Within rSCAN, Ta2AuAl (Cmm2) is found to have a volume of 17.1 Å³/atom.
Within r2SCAN, MgInCu3Ag (R3m) is found to have a lowest optical phonon at the zone centre (negative if imaginary) of 52.33 cm⁻¹.
Be2Zn3SSe4 (R3m) was studied in r2SCAN0, where its calculated smallest direct gap equals 4.107 eV.
Within HSE06, CsMg4PAs2 (P4/mmm) (-1% biaxial strain in the (100) plane) is found to have a lowest optical phonon at the zone centre (negative if imaginary) of 42.10 cm⁻¹.